{"formula": "Sc5Be3B12", "sg": "P-6m2", "xc": "DFT (PBE)", "rigidity modulus [GPa]": 187, "elastic modulus [GPa]": 420}
{"formula": "cubic Laves phase HfNi2", "xc": "r2SCAN meta-GGA", "rigidity modulus [GPa]": 94.9, "elastic modulus [GPa]": 245}
{"formula": "alpha-tungsten disilicide", "observed": "shear modulus 204 GPa, Young's modulus 468 GPa", "xc": "r2SCAN meta-GGA", "rigidity modulus [GPa]": 208, "elastic modulus [GPa]": 482}
{"formula": "beta-selenium dioxide", "xc": "r2SCAN+rVV10", "rigidity modulus [GPa]": 18, "elastic modulus [GPa]": 45}
{"formula": "A-type cerium(III) oxide", "xc": "r2SCAN meta-GGA", "rigidity modulus [GPa]": 45, "elastic modulus [GPa]": 120}
{"formula": "Ba3 H4 O9 Sn2", "sg": "C2/m", "xc": "r2SCAN+rVV10", "rigidity modulus [GPa]": 49.5, "elastic modulus [GPa]": 126}
{"formula": "Ca1 Li1 Sn1", "sg": "P-6m2", "xc": "r2SCAN meta-GGA", "rigidity modulus [GPa]": 29, "elastic modulus [GPa]": 68}
{"formula": "Bi2 Ga1 Na1 Rb2", "sg": "Ibam", "xc": "r2SCAN+rVV10", "rigidity modulus [GPa]": 10, "elastic modulus [GPa]": 25}
{"formula": "B1 Ge2 Ti3 V3", "sg": "P-62m", "case": "spin-restricted", "xc": "r2SCAN meta-GGA", "rigidity modulus [GPa]": 55, "elastic modulus [GPa]": 148}
{"formula": "Au1 I2 Rb1", "sg": "Pa-3", "xc": "r2SCAN+rVV10", "rigidity modulus [GPa]": 3, "elastic modulus [GPa]": 7}
{"formula": "L21 ScCo2Ga", "xc": "r2SCAN meta-GGA", "rigidity modulus [GPa]": 105, "elastic modulus [GPa]": 259}
{"formula": "ZrRe2Si6", "sg": "I4/mmm", "xc": "r2SCAN meta-GGA", "rigidity modulus [GPa]": 114, "elastic modulus [GPa]": 287}